Computed values

PBEsol gives LiFeS2 (lithium iron sulfide) (I-42d, no. 122) a largest atomic spin magnetic moment of 2.880 μB.

rev-vdW-DF2 gives copper(III) fluoride (C2/m, no. 12) (sheared by +1.5% between the [010] and [001] axes) a largest atomic spin magnetic moment of 1.029 μB, a median of the energy distribution of optical transitions of 2.711 eV, a strain energy per atom of 0.078 meV/atom and a shear stress σ_s of 0.137 GPa.